Calculated properties

cubic K2TeBr6, element: Br by r2SCAN+rVV10 => field gradient Vzz at Br 35.26 10²¹ V/m², asymmetry η of the gradient at Br 0.00, quadrupole coupling of ⁷⁹Br 263.2 MHz, quadrupole resonance frequency of ⁷⁹Br 131.6 MHz